First-principles data

formula, space group, system, theory, remark, result
Ag5SnPbO6, P312, -, r2SCAN+rVV10, -, mean density of states in a window of roughly ±0.4 eV centred on E_F 0.115 states/eV per atom
Ta6NbC7, Immm, -, DFT (r2SCAN), -, mean density of states in a window of roughly ±0.4 eV centred on E_F 0.307 states/eV per atom
MnCuAl4, I422, "neutral antisite Mn on the Al sublattice, 24-atom cell", DFT-PBE, -, mean density of states in a window of roughly ±0.4 eV centred on E_F 0.476 states/eV per atom; spin polarisation of the electronic states near the Fermi level 18.55 %; net μ_spin per cell 7.192 μ_B; maximum atom-resolved spin moment 3.481 μ_B
CoCu5, P-3m1, -, rSCAN, -, mean density of states in a window of roughly ±0.4 eV centred on E_F 0.398 states/eV per atom; spin polarisation of the electronic states near the Fermi level -29.88 %; maximum atom-resolved spin moment 1.929 μ_B
AuGaO2, P63/mmc, "neutral antisite Ga on the Au sublattice, 32-atom cell", PW91, -, mean density of states in a window of roughly ±0.4 eV centred on E_F 0.041 states/eV per atom
SnCSi6, P-42m, "Sb substituting for Si (next to 1 C), 1 in 24", DFT-PBEsol, -, mean density of states in a window of roughly ±0.4 eV centred on E_F 0.232 states/eV per atom
Ag6InSn, P4/mmm, "Sb at the Sn position, under +3% of biaxial strain in the (001) plane, 1 in 4", DFT (LDA), doubtful, mean density of states in a window of roughly ±0.4 eV centred on E_F 0.264 states/eV per atom
TiNbW2Al12, I4/mmm, "neutral Ti-on-W antisite, 32-atom cell", DFT (r2SCAN), -, mean density of states in a window of roughly ±0.4 eV centred on E_F 0.232 states/eV per atom
Ti2NbVO8, C222, -, DFT-PBE, -, "mean density of states in a window of roughly ±0.4 eV centred on E_F 0.380 states/eV per atom; spin polarisation of the electronic states near the Fermi level 80.19 %; maximum atom-resolved spin moment 1.589 μ_B; E_mix (ref. TiVO4 and TiNbO4, both I-4m2) -42.27 meV atom⁻¹"
TaMoS2Se2, P3m1, under -1.5% of biaxial strain in the (0001) plane, vdW-DF-cx, "doubtful: the average over energy may be far from the value at the Fermi level itself, and can even change the other way", mean density of states in a window of roughly ±0.4 eV centred on E_F 0.364 states/eV per atom
MgGdGa, P-62m, "Si substituting for Ga (next to 6 Gd and 3 Mg), 16.7% Si", optB86b-vdW+U, doubtful, mean density of states in a window of roughly ±0.4 eV centred on E_F 0.413 states/eV per atom; spin polarisation of the electronic states near the Fermi level 28.14 %
body-centered cubic lithium, -, -, PW91, -, mean density of states in a window of roughly ±0.4 eV centred on E_F 0.474 states/eV per atom